Computed values

We ran r2SCAN+U on bartelkeite (PbFeGe3O7(OH)2·H2O) and found that its lead phonon band centre is 68 1/cm, its iron phonon band centre is 205 1/cm, its germanium phonon band centre is 291 1/cm, its oxygen phonon band centre is 454 1/cm and its hydrogen phonon band centre is 1674 1/cm.
We ran r2SCAN+rVV10 on monoclinic RbHf2Br9 (space group P2/c) and found that its rubidium phonon band centre is 45 1/cm, its hafnium phonon band centre is 121 1/cm and its bromine phonon band centre is 111 1/cm.
We ran r²SCAN on orthorhombic MgAl2O4 (space group Cmcm) and found that its magnesium phonon band centre is 308 1/cm, its aluminum phonon band centre is 431 1/cm and its oxygen phonon band centre is 513 1/cm.
We ran r2SCAN+U on tetragonal Ba2MnSi2O7 (space group P-42_1m) and found that its barium phonon band centre is 102 1/cm, its manganese phonon band centre is 202 1/cm, its silicon phonon band centre is 581 1/cm and its oxygen phonon band centre is 459 1/cm.
We ran r²SCAN on tetragonal GdBi2O4Cl (space group P4/mmm) and found that its gadolinium phonon band centre is 132 1/cm, its bismuth phonon band centre is 114 1/cm, its oxygen phonon band centre is 389 1/cm and its chlorine phonon band centre is 113 1/cm.
When monoclinic LaP5 (space group P2_1/m) is calculated with r²SCAN, the lanthanum phonon band centre is 104 1/cm and the phosphorus phonon band centre is 287 1/cm.
We ran r²SCAN on ZnTi(SO4)3 (space group R3c) and found that its zinc phonon band centre is 161 1/cm, its titanium phonon band centre is 325 1/cm, its sulfur phonon band centre is 686 1/cm and its oxygen phonon band centre is 509 1/cm.
We ran r2SCAN+rVV10 on Ba6TeS4 (space group Cmcm) and found that its barium phonon band centre is 84 1/cm, its tellurium phonon band centre is 74 1/cm and its sulfur phonon band centre is 181 1/cm.
We ran r²SCAN on triclinic AgScCr2O8·2H2O (space group P-1) and found that its silver phonon band centre is 78 1/cm, its scandium phonon band centre is 262 1/cm, its chromium phonon band centre is 439 1/cm, its oxygen phonon band centre is 420 1/cm and its hydrogen phonon band centre is 1608 1/cm.
When monoclinic Sr2Ca3Sb4 (space group P2_1/c) is calculated with r2SCAN+rVV10, the strontium phonon band centre is 99 1/cm, the calcium phonon band centre is 159 1/cm and the antimony phonon band centre is 96 1/cm.
We ran r²SCAN on double perovskite Sr2CaWO6 (space group P2_1/c) and found that its strontium phonon band centre is 129 1/cm, its calcium phonon band centre is 261 1/cm, its tungsten phonon band centre is 189 1/cm and its oxygen phonon band centre is 408 1/cm.
When La6NiGe2S14 (space group P3) is calculated with r²SCAN, the lanthanum phonon band centre is 109 1/cm, the nickel phonon band centre is 126 1/cm, the germanium phonon band centre is 214 1/cm and the sulfur phonon band centre is 229 1/cm.
When tetragonal Cu2HgSiSe4 (space group I-42m) is calculated with r²SCAN, the copper phonon band centre is 115 1/cm, the mercury phonon band centre is 58 1/cm, the silicon phonon band centre is 343 1/cm and the selenium phonon band centre is 157 1/cm.
We ran r²SCAN on trigonal FePt2O6 (space group P-31m) and found that its phonon band center is 376 1/cm, its Debye temperature from the mean phonon frequency is 721 K, its width of the widest forbidden frequency range between phonon bands is 92 1/cm, its phonon zero-point energy EZP is 69.9 meV/atom and its specific heat capacity at constant volume cV (T = 298 K) is 0.309 J g⁻¹ K⁻¹.
When rhombohedral Zn2GeO4 is calculated with r²SCAN, the zinc phonon band centre is 190 1/cm, the germanium phonon band centre is 300 1/cm and the oxygen phonon band centre is 469 1/cm.
We ran r²SCAN on orthorhombic K2YF5 (space group Pnma) and found that its potassium phonon band centre is 138 1/cm, its yttrium phonon band centre is 201 1/cm and its fluorine phonon band centre is 253 1/cm.
We ran r2SCAN+rVV10 on monoclinic Ba2InSbO (space group P2_1/m) and found that its barium phonon band centre is 85 1/cm, its indium phonon band centre is 107 1/cm, its antimony phonon band centre is 93 1/cm and its oxygen phonon band centre is 306 1/cm.
When GaCr3VTe8 (space group R3m) is calculated with r2SCAN+rVV10, the phonon band center is 137 1/cm, the Debye temperature from the mean phonon frequency is 262 K, the width of the widest forbidden frequency range between phonon bands is 16 1/cm, the phonon zero-point energy EZP is 25.4 meV/atom and the specific heat capacity at constant volume cV (T = 298 K) is 0.239 J g⁻¹ K⁻¹.
When hexagonal Ti5Ga3 (space group P6_3/mcm) is calculated with r²SCAN, the titanium phonon band centre is 209 1/cm and the gallium phonon band centre is 177 1/cm.
We ran r2SCAN+rVV10 on Nb3SeI3Br4 (space group P3m1) and found that its niobium phonon band centre is 196 1/cm, its selenium phonon band centre is 188 1/cm, its iodine phonon band centre is 103 1/cm and its bromine phonon band centre is 131 1/cm.
When trigonal BaPt(AsO4)2 (space group P-3) is calculated with r²SCAN, the barium phonon band centre is 79 1/cm, the platinum phonon band centre is 204 1/cm, the arsenic phonon band centre is 326 1/cm and the oxygen phonon band centre is 467 1/cm.
When Sr2Hf3O8 (space group C2/m) is calculated with r²SCAN, the strontium phonon band centre is 146 1/cm, the hafnium phonon band centre is 160 1/cm and the oxygen phonon band centre is 432 1/cm.
When Re2O5(SO4)2 (space group Pba2) is calculated with r2SCAN+rVV10, the rhenium phonon band centre is 197 1/cm, the sulfur phonon band centre is 675 1/cm and the oxygen phonon band centre is 516 1/cm.
When rhombohedral Ba7CaIr2O12 (space group R32) is calculated with r²SCAN, the phonon band center is 249 1/cm, the Debye temperature from the mean phonon frequency is 477 K, the width of the widest forbidden frequency range between phonon bands is 14 1/cm, the phonon zero-point energy EZP is 46.2 meV/atom and the specific heat capacity at constant volume cV (T = 298 K) is 0.301 J g⁻¹ K⁻¹.